First-principles data

AuSnTi6 (space group #200) / r²SCAN / elastic constant C11: 245 GPa / elastic constant C12: 71.5 GPa / elastic constant C44: 68.8 GPa
ThSnI6 (space group P-31c) / r2SCAN+rVV10 / elastic constant C11: 29.2 GPa / elastic constant C12: 12.9 GPa / elastic constant C13: 14.3 GPa / elastic constant C33: 29.2 GPa / elastic constant C44: 11.8 GPa / elastic constant C15: 1.8 GPa
C17H20O (space group #9) / r2SCAN+rVV10 / elastic constant C46: -1.6 GPa
C15b Laves phase Cu4MgSn / r²SCAN / elastic constant C11: 192 GPa / elastic constant C12: 78.8 GPa / elastic constant C44: 70.6 GPa
CoO2 (space group #12) / r2SCAN+U+rVV10 / elastic constant C46: -5.7 GPa
AgAlLa4 (space group #123) / r²SCAN / elastic constant C11: 62.8 GPa / elastic constant C12: 24.8 GPa / elastic constant C13: 27.9 GPa / elastic constant C33: 41.5 GPa / elastic constant C44: 30.1 GPa / elastic constant C66: 23.2 GPa
LiP (space group #14) / r²SCAN / elastic constant C44: 30.6 GPa / elastic constant C55: 24.1 GPa / elastic constant C66: 33.4 GPa / elastic constant C15: 0.6 GPa / elastic constant C25: -2.9 GPa / elastic constant C35: 4.3 GPa
C5Cl5N (space group #7) / r2SCAN+rVV10 / elastic constant C11: 19.1 GPa / elastic constant C12: 14.3 GPa / elastic constant C13: 9.1 GPa / elastic constant C22: 19.0 GPa / elastic constant C23: 7.5 GPa / elastic constant C33: 22.3 GPa
FePt3Sb8 (space group #10) / r²SCAN / elastic constant C44: 44.6 GPa / elastic constant C55: 81.1 GPa / elastic constant C66: 70.0 GPa / elastic constant C15: -1.0 GPa / elastic constant C25: -4.3 GPa / elastic constant C35: -0.8 GPa
F3InMg (space group #221) / r²SCAN / elastic constant C11: 123 GPa / elastic constant C12: 55.8 GPa / elastic constant C44: 42.4 GPa
Al2BaIr (space group #166) / r²SCAN / elastic constant C11: 177 GPa / elastic constant C12: 50.7 GPa / elastic constant C13: 21.8 GPa / elastic constant C33: 110 GPa / elastic constant C44: 15.8 GPa / elastic constant C14: 12.0 GPa
As3HfZr2 (space group #71) / r²SCAN / elastic constant C44: 40.8 GPa / elastic constant C55: 137 GPa / elastic constant C66: 40.5 GPa
Y3ScTe4 (space group Cmmm) / r2SCAN+rVV10 / elastic constant C44: 12.1 GPa / elastic constant C55: 78.3 GPa / elastic constant C66: 11.5 GPa
B2MoTi (space group #38) / r²SCAN / elastic constant C44: 223 GPa / elastic constant C55: 215 GPa / elastic constant C66: 261 GPa
CrPd6Pt (space group #123) / r²SCAN / elastic constant C11: 300 GPa / elastic constant C12: 108 GPa / elastic constant C13: 162 GPa / elastic constant C33: 226 GPa / elastic constant C44: 81.8 GPa / elastic constant C66: 29.0 GPa
Ba2InMg4Sn3 (space group #115) / r²SCAN / elastic constant C11: 63.2 GPa / elastic constant C13: 25.6 GPa / elastic constant C33: 73.8 GPa / elastic constant C44: 18.7 GPa / elastic constant C66: 25.8 GPa